Within r2SCAN, a Zn atom (bonded to 3 O; to 4 O without the defect; 2.52 Å from the defect) at an O vacancy (charge +2; the missing O was bonded to 1 Ga and 3 Zn; nearest metals Zn at 2.1 Å, Zn at 2.3 Å, Zn at 2.5 Å, Ga at 3.1 Å and Zn at 3.3 Å) in amorphous oxide of Ga and Zn in the atomic ratio 1:2 (remark: not checked against measurements; a learned potential made the glass; includes a lasting rearrangement of the glass; without the cell's charged background, about 0.2 eV higher per unit of positive charge; with the core hole its sign may differ) is found to have a ΔE_B(Zn 1s, initial state) with respect to the pristine-film Zn average of 0.72 eV and a defect-induced initial-state shift in the Zn 1s binding energy of the same atom of 0.84 eV.
A Zn atom (bonded to 5 O; to 4 O without the defect; 3.68 Å from the defect) at an O vacancy with one H 3.6 Å away (charge -1; as H on metal; the missing O was bonded to 2 In and 1 Zn; the metals nearest to the vacant site are In at 1.6 Å, In at 2.1 Å, In at 2.2 Å, Zn at 2.6 Å and Zn at 3.1 Å) in a-InGaZnO (In:Ga:Zn = 3:1:1) was studied in r2SCAN (remark: not checked against measurements; a learned potential made the glass; it may ionize in a larger cell; metals trap two of the electrons, and in HSE06 such forms are almost never as stable as charge +1; without the cell's charged background, about 0.2 eV higher per unit of positive charge; with the core hole its sign may differ), where its ΔE_B(Zn 1s, initial state) with respect to the pristine-film Zn average equals -0.02 eV and its defect-induced initial-state shift in the Zn 1s binding energy of the same atom equals 0.13 eV.
Within r2SCAN, a Zn atom (bonded to 4 O; 3.82 Å from the defect) at an O vacancy holding one H (charge -1; as H on metal; the missing O was bonded to 3 Ga; nearest metals Ga at 1.6 Å, Ga at 1.7 Å, Ga at 2.2 Å, Zn at 3.3 Å and Ga at 3.5 Å) in amorphous oxide of Ga and Zn in the atomic ratio 2:1 (remark: not checked against measurements; a learned potential made the glass; metals trap two of the electrons; without the cell's charged background, about 0.2 eV higher per unit of positive charge; with the core hole its sign may differ) is found to have a ΔE_B(Zn 1s, initial state) with respect to the pristine-film Zn average of -0.59 eV and a defect-induced initial-state shift in the Zn 1s binding energy of the same atom of -0.16 eV.
Within r2SCAN, a Zn atom (bonded to 4 O; 3.52 Å from the defect) at an O vacancy (charge 0; the missing O was bonded to 2 Ga and 2 Zn; nearest metals Ga at 1.3 Å, Zn at 1.8 Å, Zn at 2.0 Å, Ga at 2.4 Å and Ga at 3.2 Å) in amorphous In-Ga-Zn oxide (In:Ga:Zn = 1:2:1) (remark: not checked against measurements; a learned potential made the glass; includes a lasting rearrangement of the glass; with the core hole its sign may differ) is found to have a ΔE_B(Zn 1s, initial state) with respect to the pristine-film Zn average of 0.02 eV and a defect-induced initial-state shift in the Zn 1s binding energy of the same atom of 0.01 eV.